First-principles data

Crystal	Symmetry	Functional	Volume per atom [Å^3/atom]
Li3Co5O8	R-3m	r2SCAN+U	8.6